Task: estimate the MS0 result for a neutral antimony antisite on the tin site (SbSn) in Pd3AuSn2Sb6 in R-3 (24-atom cell, μ_i = μ_i(pure element)) (remark: doubtful: it includes the strain energy of another functional's geometry).
Answer: defect formation energy -0.27 eV

Task: estimate the SevenNet-0 (machine-learned potential) result for a neutral hydrogen vacancy defect (VH) (2-fold site) in KH3Cu2P2O8F2 in C2/m (36-atom cell, μ_i = μ_i(pure element)).
Answer: defect formation energy 1.85 eV

Task: estimate the HSE result for a neutral titanium antisite on the silver site (TiAg) in Ti2AgAl3 in P3m1 (24-atom cell, μ_i = μ_i(pure element)) (remark: doubtful: it includes the strain energy of another functional's geometry).
Answer: defect formation energy 0.00 eV

Q: What does r²SCAN+D3(BJ)-ATM give for a neutral oxygen vacancy defect (VO) (site 3 of 4) in Be2La2O5 in C2/c (36-atom cell, μ_i = μ_i(pure element))?
A: The defect formation energy is 7.06 eV.

Task: estimate the GGA-PBEsol result for a neutral oxygen interstitial (O_i) in HfZr2Zn3 in P4/mmm (24-atom cell, μ_i = μ_i(pure element)).
Answer: defect formation energy -3.63 eV

Task: estimate the GGA-PBEsol result for a neutral Rh vacancy in Sr2LaRh in Cm (36-atom cell, from the pure elements) (remark: doubtful: it relaxed to a cell whose proportions differ from the given one's by over 8%).
Answer: defect formation energy 0.85 eV

Task: estimate the r²SCAN result for a neutral tantalum antisite on the tungsten site (TaW) (14-fold site) in Ta2W3Mo2 in C2/m (28-atom cell, μ_i = μ_i(pure element)).
Answer: defect formation energy -0.17 eV

Q: What does vdW-DF-C09 give for a neutral oxygen vacancy defect (VO) in TlCrC2O6 in R-3 (30-atom cell, μ_i = μ_i(pure element)) (remark: doubtful: it includes the strain energy of another functional's geometry)?
A: The defect formation energy is 4.44 eV.

Q: What does HSE give for a neutral selenium antisite on the lead site (SePb) (site 1 of 2) in MgPb4Se5 in C2/m (30-atom cell, μ_i = μ_i(pure element))?
A: The defect formation energy is 2.36 eV.

Q: What does mBEEF give for a neutral Hf vacancy in MgSc2HfN4 in P2/m (32-atom cell, from the pure elements) (remark: doubtful: it includes the strain energy of another functional's geometry)?
A: The defect formation energy is 11.39 eV.

Q: What does r²SCAN give for a neutral Ga vacancy (site 2 of 3) in Ga3Al2As4Sb in Cm (30-atom cell, from the pure elements)?
A: The defect formation energy is 3.77 eV.

Task: estimate the r²SCAN+rVV10 result for a neutral O vacancy (site 5 of 5) in Lu2Si2O7 in P21/m (44-atom cell, from the pure elements).
Answer: defect formation energy 6.33 eV

Task: estimate the GGA-PBEsol result for a neutral molybdenum vacancy defect (VMo) (site 1 of 4) in Zr4Mo4CN7 in Pm (32-atom cell, μ_i = μ_i(pure element)).
Answer: defect formation energy 1.31 eV

Q: What does PBEsol+D3(BJ) give for a neutral sulfur vacancy defect (VS) (site 1 of 7) in ordered Cd0.125Zn0.875S0.875Se0.125 in Pm (32-atom cell, μ_i = μ_i(pure element)) (remark: doubtful: it includes the strain energy of another functional's geometry)?
A: The defect formation energy is 4.66 eV.

Q: What does GGA-PBEsol give for a neutral tin vacancy defect (VSn) (site 7 of 7) in ordered Sn0.4375Ge0.5625 in P3m1 (48-atom supercell, Ge-rich conditions) (remark: doubtful)?
A: The defect formation energy is 1.64 eV.

Task: estimate the vdW-DF3-opt2 result for a neutral aluminum antisite on the lanthanum site (AlLa) in LaTiAlGe2 in I-4m2 (25-atom cell, μ_i = μ_i(pure element)) (remark: doubtful: it includes the strain energy of another functional's geometry).
Answer: defect formation energy 3.52 eV

Task: estimate the SevenNet-0 (machine-learned potential) result for a neutral titanium vacancy defect (VTi) (next to 3 C and 3 N) in ordered Hf0.5Ti1.5CN in R-3m (32-atom cell, μ_i = μ_i(pure element)).
Answer: defect formation energy 5.69 eV

Q: What does r²SCAN give for a neutral bromine vacancy defect (VBr) in CaInClBr2 in Cmcm (30-atom cell, μ_i = μ_i(pure element)) (remark: doubtful: it includes the strain energy of another functional's geometry)?
A: The defect formation energy is 4.01 eV.

Q: What does GGA-PBEsol give for a neutral Pt vacancy in PtAu4Ag in Cmmm (36-atom cell, from the pure elements)?
A: The defect formation energy is 0.61 eV.

Q: What does GGA-PBEsol give for a neutral O interstitial in CaMgNiGe2 in I-4m2 (25-atom cell, from the pure elements)?
A: The defect formation energy is -2.16 eV.

Q: What does optPBE-vdW give for a neutral gallium vacancy defect (VGa) (site 2 of 4) in Ga4Al2P5As in P3m1 (36-atom cell, μ_i = μ_i(pure element))?
A: The defect formation energy is 4.15 eV.

Task: estimate the DFT-LDA result for a neutral In vacancy (site 1 of 2) in In2Al4N5As in P3m1 (48-atom cell, from the pure elements) (remark: doubtful: it includes the strain energy of another functional's geometry).
Answer: defect formation energy 3.81 eV

Task: estimate the HSE result for a neutral cesium vacancy defect (VCs) in ordered Cs0.5Li0.5I in Immm (32-atom cell, μ_i = μ_i(pure element)) (remark: doubtful: it includes the strain energy of another functional's geometry).
Answer: defect formation energy 4.38 eV

Task: estimate the HSE result for a neutral zinc antisite on the zirconium site (ZnZr) (13-fold site) in Zr6FeZn in C2/m (32-atom cell, μ_i = μ_i(pure element)) (remark: doubtful: it includes the strain energy of another functional's geometry).
Answer: defect formation energy -0.57 eV